First-principles data

Within rev-vdW-DF2, CH2NC adsorbed on Ru(0001) is found to have a nearest surface Ru distance from adsorbate C of 2.00 Å, a nearest surface Ru distance from adsorbate N of 2.11 Å, a largest C-N bond length inside the adsorbate of 1.35 Å and an intramolecular C–H bond length of the adsorbed species of 1.09 Å.

Within rev-vdW-DF2, CH3CH2CH2CH2 adsorbed on Ru/Si-terminated CsCl-type RuSi(110) is found to have a nearest surface Ru distance from adsorbate C of 2.23 Å and an internal C-C bond length of the adsorbate of 1.52 Å.

(benzene)(1,3-cyclohexadiene)ruthenium adsorbed on bare RuO2(110) (associative (non-dissociative) adsorption at 0.85 nm⁻²) was studied in r²SCAN+rVV10 (remark: partly dissociated, with a bond stretched by over 18%; the slab's magnetism is unchecked; the slab's magnetism is probably much exaggerated; at best metastable, as a reacted form is lower in r2SCAN+rVV10), where its minimum C-Ru distance between adsorbate C and surface Ru equals 2.54 Å, its minimum H-Ru distance between adsorbate H and surface Ru equals 2.05 Å, its minimum Ru-O distance between adsorbate Ru and surface O equals 1.92 Å, its largest Ru-C bond length change upon adsorption equals 1.494 Å, its largest-magnitude change in C-C bond length on adsorption (signed) equals -0.045 Å and its largest C-H bond length change upon adsorption equals 0.018 Å.

clean RuAl(110) with adsorbed HCHO (associative (non-dissociative) adsorption at 1.00 nm⁻²) was studied in RPBE, where its minimum C-Ru distance between adsorbate C and surface Ru equals 2.17 Å.